Simulation summary

At the DFT-PBEsol level, the band of the symmetric B-H stretch of BH2 bonded to two Si (one mode per cell) at the reacting site after the step BH3(g) → BH2* + H* (at neighbouring atoms of two dimers in one row (bare Si and bare Si)) on otherwise hydrogen-saturated 2×1 silicon (001) surface (cell area 2.4 nm²) (remark: the product may have lower forms) shows a vibrational frequency in the harmonic approximation of 2460 1/cm.